At the LDA level, cubic CdHg3Te4 (cadmium mercury telluride) (space group P-43m, cubic) shows a ΔE_mix vs. F-43m CdTe and F-43m HgTe of 2.740 meV atom⁻¹.